First-principles data

## Fe3Ir in P4/mmm
r2SCAN+SOC results
Ir orbital magnetic moment (spin quantization axis along c): 0.092 μB
orbital moment per Ir atom (M ∥ a): 0.079 μB

## Li<sub>2</sub>Se(110)/cubic CsPbBr<sub>3</sub>(110) stack
r2SCAN+rVV10 with HSE06 band edges results
remark: this method missed its lab check
barrier height for electrons going from CsPbBr<sub>3</sub> to Li<sub>2</sub>Se: 2.23 eV

## Mg6MnVO8 in P4/mmm
r2SCAN+SOC results
m<sub>orb</sub>(Mn) for M ∥ [110]: 0.003 μB
Mn orbital magnetic moment (spin quantization axis along c): 0.004 μB

## tetragonal PbSnSe<sub>2</sub> in P4/mmm, No. 123, 119Sn Mössbauer parameters
r2SCAN+rVV10 results
QS(Sn): 0.00 mm/s
main component V<sub>zz</sub> of the EFG tensor at Sn: -0.042 ×10²¹ V/m²